{"compound": "amorphous SiO2 surface bearing 4.1 OH groups per nm²", "system": "reaction O-H* + MoO2Cl2 → O-MoO2Cl* + HCl at a full inhibitor layer of acetylacetone (enol) (bound by Hacac → C5H7O2* + H*; 0.7 per nm²), 1.45 nm² cell, gas at 10 Pa", "method": "transition-state theory on r2SCAN+rVV10", "remark": "not checked against measurements; one patch of a glass that a learned potential made; the slab has a lower form; with estimated vibrations", "Arrhenius Ea of the reaction from the adsorbed state at 400 °C [eV]": 0.60, "log10 of the frequency factor for reaction of the adsorbed molecule in s⁻¹ at 400 °C": 12.4, "base-10 logarithm of the unimolecular rate constant from the adsorbed state in s⁻¹ at 400 °C": 7.9, "log10 of the back-reaction rate constant in s⁻¹ at 400 °C": 9.5, "Ea for desorption of the gaseous product (Arrhenius, 400 °C) [eV]": 0.38, "log10(A_des / s⁻¹) for the gaseous product at 400 °C": 15.1}